Calculated properties

formula; symmetry; case; functional; magnetization M [μB/atom]; experiment
L12 Ni₃Fe; -; +2% biaxial strain in the (001) plane, other dimensions held; GGA-PBE; 1.24; unstrained Fe0.25Ni0.75 (Pm-3m): saturation moment per atom = 1.22 μB (single crystal, 300 K, atomically ordered, volume magnetization)
monoclinic Co₃Pd₂Ni₃; Pm, no. 6; +1% biaxial strain in the (001) plane; GGA-PBE; 1.02; -